When Al3Pd2 (#164) is calculated with DFT-r2SCAN (remark: not checked against measurements), the bulk ballistic G/A along [2-1-10] (T = 300 K) is 0.538 ×10¹⁵ S/m². We ran HSE06 on r²SCAN geometries on a Ga atom (bonded to 5 O; to 4 O without the defect; 3.74 Å from the defect) at an O vacancy holding one H (charge -1; as H on metal; the missing O was bonded to 1 In and 2 Ga; nearest metals Ga at 1.7 Å, In at 1.8 Å, Ga at 2.2 Å, Ga at 3.2 Å and Ga at 3.3 Å) in indium gallium oxide (amorphous, 1 In per 5 Ga) (remark: such values missed their lab check; a learned potential made the glass; metals trap two of the electrons, and in HSE06 such forms are almost never as stable as charge +1) and found that its C_Q (e²qQ/h) of ⁷¹Ga is -12.7 MHz. We ran PBEsol on HSE06 geometries on Si_C-Ti_Si in 4H-SiC (4H polytype, charge +1, spin 1/2, on the quasi-cubic site of C and the quasi-cubic site of Si, about C3v symmetry, nucleus: C with 4 Si at 1.97 to 2.00 Å and 1 Ti at 2.16 Å, 4.66 Å from the atom with the most spin) and found that its ¹³C Fermi contact term a is 2.18 MHz, its dipolar ¹³C hyperfine coupling constant T (A∥ = a_iso + 2T) is 3.32 MHz and its Voronoi atomic spin population ρ is 0.028 electrons. When AlH(CH3) adsorbed on the CH3-precovered (5.3 nm⁻²), Al/Ni-terminated NiAl(110) surface (supercell area of 0.94 nm²) is calculated with RPBE//rev-vdW-DF2 (remark: the same calculation in rev-vdW-DF2 missed its lab check on clean surfaces), the energy of formation from Al(s) and CH4(g) is 0.00 eV and the change in adsorption energy relative to the clean surface (positive = weaker binding) is 0.11 eV. When a Ga atom (bonded to 4 O; 3.82 Å from the defect) at an O vacancy holding one H (charge -1; as H on metal; the missing O was bonded to 1 Ga and 2 Zn; nearest metals Zn at 1.6 Å, Ga at 1.6 Å, Zn at 2.6 Å, Zn at 2.7 Å and Zn at 3.4 Å) in amorphous In-Ga-Zn oxide (In:Ga:Zn = 2:1:1) is calculated with DFT-r2SCAN (remark: such values missed their lab check; a learned potential made the glass; it may ionize in a larger cell; metals trap two of the electrons, and in HSE06 such forms are almost never as stable as charge +1), the C_Q (e²qQ/h) of ⁷¹Ga is -12.5 MHz and the EFG asymmetry parameter η is 0.77. When a surface N atom (bonded to 5 Ti, and to Ni of the adsorbate; 0.1 Å below the adsorbate-free surface's top heavy atom) beside reacted NiCp2 (split into C5H5Ni (on N) and C5H5 (on Ti)) on clean TiN(100) surface (adsorbate coverage of 0.86 per nm²) is calculated with PBEsol ΔSCF on r²SCAN+rVV10 geometries (remark: its lab check passed, but had no case like this; other products may be lower), the E_B(N 1s) (E_F = 0, calibrated to one experimental line) is 397.68 eV and the N 1s CLS relative to the substrate component is 0.24 eV. We ran HSE06 + transition-state theory with a kT/h prefactor on a dangling bond of As3≡Ga• type near the In0.5Ga0.5As(110)/Al2O3 interface (1.2 Å into the In0.5Ga0.5As from interface 1, the upper (110) face of In0.5Ga0.5As against Al2O3, total charge +1, reaction: Ga-H + H in a bond of the channel → bare Ga + H2) (remark: one path at one site in one model; the bonds that change differ from those named; the reactants have a lower arrangement; not checked against measurements) and found that its log10 of the forward rate constant (s⁻¹) from the ZPE-corrected barrier at 125 °C is 4.3 and its log10 of the forward rate constant (s⁻¹) from the ZPE-corrected barrier at 400 °C is 8.0. When the reaction AlH(CH3)2* → Al(CH3)2* + H* on Al-terminated θ-CuAl2(001) precovered with 2.2 hfac per nm² (1.83 nm² cell, hfac: hexafluoroacetylacetonate) is calculated with harmonic transition-state theory on r²SCAN+rVV10//rev-vdW-DF2 (remark: the same calculation in rev-vdW-DF2 missed its lab check on clean surfaces' barriers; the layer rearranges into a lower form than its reference; the layer has a lower arrangement that the search missed; counts from the reactant's rearranged layer; the search may have missed a lower arrangement of the layer), the log10 k_f(200 °C) in s⁻¹ is 7.3, the log10 k_f(300 °C) in s⁻¹ is 8.4, the log10 k_f(400 °C) in s⁻¹ is 9.1 and the log₁₀(k_−1/s⁻¹), reverse step, per site with θ = 1 for each reacting adsorbate, T = 300 °C is 9.1. When Co at the Σ9 symmetric tilt GB in fcc Rh with boundary plane (221) and tilt axis [1-10] (substitutional at Rh site, 1.15 solute atoms/nm²) is calculated with LDA + Landauer transport (remark: the same calculation in r2SCAN missed its lab check on pure metals' clean boundaries; what a magnetic solute adds depends strongly on the functional; may not be converged), the increase in resistance-area product over the clean boundary is -0.002 fΩ m², the Sharvin-corrected specific resistance is 0.404 fΩ m², the mean electron reflectivity is 47.6 % and the G/A (Landauer) is 1.177 ×10¹⁵ S/m². We ran DFT-PBEsol on a single Bi adatom at an A step (with a square microfacet) of Pt(111) (remark: the same calculation in r2SCAN+rVV10 missed its lab check on barriers) and found that its migration barrier on the upper terrace, by hopping is 0.222 eV, its E_a for hopping along the step foot is 0.540 eV, its step-down diffusion barrier via the hopping mechanism, relative to the upper-edge site is 0.561 eV, its ΔE_ES for the hopping mechanism, E_TS(descent) − E_TS(terrace) is 0.206 eV, its exchange barrier for interlayer transport down the step, measured from the upper-edge site is 0.664 eV and its ΔE_ES for the exchange mechanism, E_TS(descent) − E_TS(terrace) is 0.308 eV. When tungsten diffusing along a symmetric Σ3 (111)[1-10] tilt boundary in FCC iridium is calculated with DFT-PBEsol (remark: the same calculation in r2SCAN missed its lab check), the migration energy of the W–vacancy pair on Ir sites along [1-10] is 3.00 eV and the migration energy of the W–vacancy pair on Ir sites along [11-2] is 3.00 eV. When α-In2Se3-type monolayer Al2S2Se (S-Al-S-Al-Se, bottom to top) (polar form with its fourfold metal at the bottom, uniform polarization reversal at fixed lattice, starting from fourfold metal below and sixfold above, s = path length over all atoms) is calculated with r²SCAN+rVV10 (remark: not checked against measurements), the height of the central anion above the average metal height at s = 4.45 Å is -0.33 Å. When a top Al atom (originally bonded to 6 F) carrying 1 OH (the surface has 1 F fewer) on α-AlF3(01-12) at its sixfold site (1.92 nm² cell) is calculated with r²SCAN+rVV10, the QTAIM charge of the Al atom is 2.65 e, the total ligand charge by Bader partitioning is -0.84 e, the Δz(Al), outward positive is 0.06 Å, the shortest Al–surface bond length is 1.86 Å and the remaining back-bond count of the Al atom to the surface is 4. We ran binary-encounter-Bethe (BEB) theory on Hartree-Fock orbitals with an ωB97M-V threshold on gaseous AlH(NEt2) (name: (diethylamido)hydridoaluminium) (remark: this method missed its lab check) and found that its maximum total electron-impact ionization cross section is 16.6 Å². When a short-circuited capacitor of tetragonal P4mm PbZr0.5Ti0.5O3(001) with Ir-terminated IrAl(001) electrodes (17 cation planes thick, ending in PbO, ordered alloy, CsCl-type IrAl strained to fit the film, abrupt single-domain model) is calculated with RPBE on r²SCAN+rVV10 geometries (remark: not checked against measurements; the electrode is strained by up to 5.7%), the through-thickness electric field in the film (positive along P, negative against it) is 0.2 MV/cm. We ran RPBE on a 6-atom Mo cluster on bare IrO2(110) (unreacted with the surface) (remark: the same calculation in r2SCAN+rVV10 missed its lab check; may include a change of the surface itself; a larger cell may hold a lower, longer shape; rests on an intact structure that is metastable against reacting with the surface; the thin slab distorts) and found that its E_upright/heaped − E_flat is -0.50 eV.